Calculated properties

Within DFT-HSE06, O vacancy in Sb2(SO4)3 (space group P21/c) (site 4e at 0.21 0.06 0.07) is found to have a (0/+2) CTL above the VBM of 1.98 eV and a (0/+2) CTL below the CBM of 3.60 eV. Interstitial Li in Au(SeO3)Cl (space group P-1) was studied in r2SCAN+rVV10 with HSE06 band edges (remark: further charges may be stable), where its number of unpaired electrons in the +1 charge state equals 0.00 and its number of unpaired electrons in the 0 charge state equals 1.